At the r2SCAN+U level, monoclinic perovskite bismuth manganese trioxide (C2/c, no. 15) shows a number of electrons in occupied 2p states per O atom of 5.0 and a DOS-weighted average of E − E_VBM over occupied O 2p states of -3.86 eV. According to r2SCAN+U, Sr3MnSb2O9 (P-3m1) has a number of electrons in occupied 2p states per O atom of 5.2 and a centre of gravity of the occupied O 2p states with respect to the Fermi energy of -4.16 eV. According to r2SCAN+U, CaMo2O9P2 (Pnma, no. 62) has a number of electrons in occupied 4d states per Mo atom of 4.0, a DOS-weighted average of E − E_VBM over occupied Mo 4d states of -2.98 eV, a number of electrons in occupied 3p states per P atom of 1.0, a DOS-weighted average of E − E_VBM over occupied P 3p states of -7.14 eV, a number of electrons in occupied 2p states per O atom of 5.1 and a DOS-weighted average of E − E_VBM over occupied O 2p states of -4.77 eV. At the r2SCAN level, Zr3BaO4F6 (Fm-3m, no. 225) shows a number of electrons in occupied 5p states per Ba atom of 5.9, a DOS-weighted average of E − E_VBM over occupied Ba 5p states of -9.60 eV, a number of electrons in occupied 4d states per Zr atom of 1.6, a DOS-weighted average of E − E_VBM over occupied Zr 4d states of -3.60 eV, a number of electrons in occupied 2p states per O atom of 5.0 and a DOS-weighted average of E − E_VBM over occupied O 2p states of -1.87 eV. According to r2SCAN, Y2Nb4Ga3C3 (C2/c) has a number of electrons in occupied 4d states per Y atom of 2.0, a number of electrons in occupied 4d states per Nb atom of 4.0, a centre of gravity of the occupied Nb 4d states with respect to the Fermi energy of -3.07 eV, a number of electrons in occupied 4s states per Ga atom of 1.1, a centre of gravity of the occupied Ga 4s states with respect to the Fermi energy of -6.77 eV and a number of electrons in occupied 4p states per Ga atom of 2.3. At the r2SCAN level, In3Zn2Y2 (Cmcm, no. 63) shows a number of electrons in occupied 5p states per In atom of 2.7 and a centre of gravity of the occupied In 5p states with respect to the Fermi energy of -2.51 eV. According to r2SCAN+rVV10, Sr3Au4As2 (C2/m) has a number of electrons in occupied 5d states per Au atom of 9.8, a centre of gravity of the occupied Au 5d states with respect to the Fermi energy of -4.51 eV, a number of electrons in occupied 4s states per As atom of 1.8, a centre of gravity of the occupied As 4s states with respect to the Fermi energy of -10.85 eV, a number of electrons in occupied 4p states per As atom of 4.4 and a centre of gravity of the occupied As 4p states with respect to the Fermi energy of -2.69 eV. At the r2SCAN level, PbIrCsH6 (P3m1, no. 156) shows a number of electrons in occupied 5p states per Cs atom of 6.0, a DOS-weighted average of E − E_VBM over occupied Cs 5p states of -7.94 eV, a number of electrons in occupied 5d states per Ir atom of 8.0, a DOS-weighted average of E − E_VBM over occupied Ir 5d states of -2.11 eV, a number of electrons in occupied 6s states per Pb atom of 1.9 and a DOS-weighted average of E − E_VBM over occupied Pb 6s states of -6.61 eV. According to r2SCAN, NiRhPdAl (F-43m) has a number of electrons in occupied 3d states per Ni atom of 8.7, a centre of gravity of the occupied Ni 3d states with respect to the Fermi energy of -1.78 eV, a number of electrons in occupied 4d states per Rh atom of 8.5, a centre of gravity of the occupied Rh 4d states with respect to the Fermi energy of -2.64 eV, a number of electrons in occupied 4d states per Pd atom of 9.3 and a centre of gravity of the occupied Pd 4d states with respect to the Fermi energy of -3.68 eV. At the r2SCAN level, Ta6MoPt (I4/mmm) shows a number of electrons in occupied 5d states per Ta atom of 4.0, a centre of gravity of the occupied Ta 5d states with respect to the Fermi energy of -2.23 eV, a number of electrons in occupied 4d states per Mo atom of 5.5, a centre of gravity of the occupied Mo 4d states with respect to the Fermi energy of -2.15 eV, a number of electrons in occupied 5d states per Pt atom of 8.7 and a centre of gravity of the occupied Pt 5d states with respect to the Fermi energy of -4.68 eV. According to r2SCAN+rVV10, ZrAuRbS3 (P21/m, no. 11) has a number of electrons in occupied 4p states per Rb atom of 6.0, a DOS-weighted average of E − E_VBM over occupied Rb 4p states of -11.32 eV, a number of electrons in occupied 5d states per Au atom of 9.5, a DOS-weighted average of E − E_VBM over occupied Au 5d states of -4.50 eV, a number of electrons in occupied 4d states per Zr atom of 2.6 and a number of electrons in occupied 3p states per S atom of 4.8. At the r2SCAN+U level, Sr2Mn(BO3)2 (R-3m) shows a number of electrons in occupied 3d states per Mn atom of 5.2, a DOS-weighted average of E − E_VBM over occupied Mn 3d states of -2.28 eV, a number of electrons in occupied 2p states per B atom of 1.0, a DOS-weighted average of E − E_VBM over occupied B 2p states of -5.75 eV, a number of electrons in occupied 2p states per O atom of 5.1 and a DOS-weighted average of E − E_VBM over occupied O 2p states of -4.03 eV. At the r2SCAN+rVV10 level, BiSr4Te2Br (I4/mmm, no. 139) shows a number of electrons in occupied 5p states per Te atom of 5.4, a DOS-weighted average of E − E_VBM over occupied Te 5p states of -2.29 eV, a number of electrons in occupied 4p states per Br atom of 5.7 and a DOS-weighted average of E − E_VBM over occupied Br 4p states of -4.80 eV. At the r2SCAN level, RuNb3 (Fm-3m, no. 225) shows a number of electrons in occupied 4d states per Nb atom of 4.2, a centre of gravity of the occupied Nb 4d states with respect to the Fermi energy of -2.17 eV, a number of electrons in occupied 4d states per Ru atom of 7.2 and a centre of gravity of the occupied Ru 4d states with respect to the Fermi energy of -2.88 eV. At the r2SCAN+rVV10 level, PaNBr (R-3m, no. 166) shows a number of electrons in occupied 4p states per Br atom of 5.2 and a DOS-weighted average of E − E_VBM over occupied Br 4p states of -4.64 eV. According to r2SCAN, Al2Au2Sr (I4/mmm, no. 139) has a number of electrons in occupied 5d states per Au atom of 9.6, a centre of gravity of the occupied Au 5d states with respect to the Fermi energy of -5.37 eV, a number of electrons in occupied 3p states per Al atom of 2.4 and a centre of gravity of the occupied Al 3p states with respect to the Fermi energy of -3.32 eV.